| formula | symmetry | functional | remark | formation enthalpy [eV/atom] |
|---|---|---|---|---|
| SrInP | P4/nmm | HSE06 hybrid DFT | doubtful: it includes the strain energy of another functional's geometry | -0.8 |